Task: estimate the r²SCAN result for a single F atom inserted into amorphous WSi$_2$ (most stable position in a single cell, silicon neighbors at 1.68, 2.22 and 2.74 Å) (remark: a learned potential made the glass).
Answer: Bader charge of F -0.94 e, rough partial volume of F 11.1 Å³ and largest displacement of a host atom (one of Si) 0.92 Å

Q: What does r2SCAN on r2SCAN+rVV10 geometries give for a surface F atom (bonded to Hf; 0.5 Å below the adsorbate-free surface's top heavy atom) beside intact adsorbed H2O2 on fluorinated monoclinic HfO$_2$(-111) surface (18.3 F/nm²) (adsorbed at an areal density of 0.76/nm²) (remark: the surface is metastable, as it has a lower form; a bond of the surface opens)?
A: The Bader charge of F (ground state) is -0.68 e and the Bader charge of F (with the core hole, counting its charge) is 0.05 e.